Computed values

We ran PBEsol on HSE06 geometries on F on O's site next to N on O's site in monoclinic ZrO2 [P21/c] (charge -1, spin 1/2, on the O site with 4 Zr at a mean 2.21 Å and the O site with 3 Zr at a mean 2.09 Å, about C1 symmetry, nucleus: Zr with 7 O at 2.08 to 2.26 Å, 3.24 Å from the atom with the most spin) (remark: hardly checked against measurements for such a metal; the orbital term is left out, and may be large; the isotropic part lacks core polarization) and found that its ⁹¹Zr anisotropic hyperfine coupling constant b (A∥ = a + 2b) is -6.47 MHz.